First-principles data

We ran DFT-LDA on Cu3 Ni3 Sn2 [Pm, #6] (-1.5% biaxial strain in the (001) plane) and found that its N(E) within ~0.2 eV of EF is 0.456 states/eV per atom, its total energy per atom referenced to zero strain is 4.078 meV per atom and its average in-plane normal stress (+ tensile, − compressive) is -3.431 GPa.